Computed values

DFT-LDA gives a neutral Ta vacancy (VTa) in HfTa2Si2 (P4/mbm) (supercell of 30 atoms) a density of states N(E) averaged over approximately EF ± 0.4 eV of 0.365 states/eV per atom.
HSE06 hybrid DFT gives neutral C in an interstitial position (C(i)) in Ta5BGe3 (P63/mcm) (supercell of 36 atoms) a density of states N(E) averaged over approximately EF ± 0.4 eV of 0.328 states/eV per atom.
r2SCAN meta-GGA gives Bi replacing Ti (BiTi) (site 1 of 2) in gamma-Ti3O5 (sublattice concentration 1/12) a density of states N(E) averaged over approximately EF ± 0.4 eV of 0.458 states/eV per atom.
HSE06 hybrid DFT predicts that neutral Cu in an interstitial position (Cu(i)) in IrCoPbO6 (P312) (supercell of 27 atoms) (remark: doubtful: the cells may be in different spin or electronic states, so their differences needn't come from the stated change) has a density of states N(E) averaged over approximately EF ± 0.4 eV of 0.106 states/eV per atom.
r2SCAN meta-GGA gives a neutral N interstitial in Nb2SSe3 (P-6m2) (36-atom cell) a density of states N(E) averaged over approximately EF ± 0.4 eV of 0.580 states/eV per atom.
r2SCAN meta-GGA gives Fe replacing Rh (FeRh) (13-fold site) in MoRh3Al2 (P4/mmm) (sublattice concentration 1/12) a density of states N(E) averaged over approximately EF ± 0.4 eV of 0.340 states/eV per atom.
DFT-LDA gives a neutral Os-on-Cl antisite defect (OsCl) in a sheet of OsO2Cl2 (supercell of 20 atoms) a density of states N(E) averaged over approximately EF ± 0.4 eV of 0.707 states/eV per atom.
r²SCAN+rVV10 predicts that Pt5Se9Te (P1) has a density of states N(E) averaged over approximately EF ± 0.4 eV of 0.249 states/eV per atom.
rev-vdW-DF2 gives A15 Ti3Pd a density of states N(E) averaged over approximately EF ± 0.4 eV of 1.336 states/eV per atom.
v2-sregTM predicts that Te replacing P (TeP) (site 2 of 3) in In6N2P3Sb (Pm) (sublattice concentration 1/6) has a density of states N(E) averaged over approximately EF ± 0.4 eV of 0.154 states/eV per atom.
SOGGA11 predicts that CoSn2 (I4/mcm) has a density of states N(E) averaged over approximately EF ± 0.4 eV of 0.545 states/eV per atom.
vdW-DF3-opt2 predicts that antiperovskite Sc3InN (Pm-3m) has a density of states N(E) averaged over approximately EF ± 0.4 eV of 0.472 states/eV per atom.